Simulation summary

## ZrNBr [Pmmn], isolated sheet, 1-layer slab
DFT (LDA) results
mean electron effective mass: 0.29 electron masses

## Ta$_2$YLaO$_8$ [C2]
DFT-PBEsol results
mean electron effective mass: 1.35 electron masses

## MoWSe$_3$Te [C2/m]
DFT (r2SCAN) results
mean electron effective mass: 0.56 electron masses

## Ge$_2$SSe [Pmc2$_1$]
DFT (LDA) results
mean electron effective mass: 0.24 electron masses

## rhombohedral ordered Mg₀.₅Zn₀.₅Sn₀.₅Ge₀.₅O₃ [#146]
DFT-PBEsol results
mean electron effective mass: 0.25 electron masses

## rhombohedral ordered InAl₀.₅Ga₀.₅ZnO₄ [#160]
DFT (r2SCAN) results
mean electron effective mass: 0.26 electron masses

## LiNa$_3$H$_4$ [Pm$\bar{3}$m]
DFT (r2SCAN) results
mean electron effective mass: 0.62 electron masses

## W2MoS3Se3 [Cm]
DFT (LDA) results
remark: doubtful
mean electron effective mass: 0.54 electron masses

## In5GaTe2Se4 [Cm], sheet, 1 layer
r2SCAN+rVV10 results
mean electron effective mass: 0.19 electron masses

## SnSi$_4$C$_5$ [Imm2]
GFN1-xTB (tight binding) results
remark: doubtful
mean electron effective mass: 0.43 electron masses

## Sc2TaNbO8 [P2]
DFT (r2SCAN) results
mean electron effective mass: 2.01 electron masses

## Sn$_2$SiGeO$_8$ [P1]
DFT (r2SCAN) results
mean electron effective mass: 0.54 electron masses

## Pb$_3$MgO$_4$ [I4mm]
rev-vdW-DF2 results
mean electron effective mass: 0.48 electron masses

## La$_2$SSe$_2$ [P$\bar{6}$m2]
DFT-PBE results
mean electron effective mass: 0.92 electron masses

## TiHfN$_2$Br$_2$ [P2$_1$/m]
optB88-vdW results
remark: doubtful
mean electron effective mass: 0.52 electron masses

## MoSSe [Imm2], sheet, 2 layers
optB88-vdW results
remark: doubtful
mean electron effective mass: 0.60 electron masses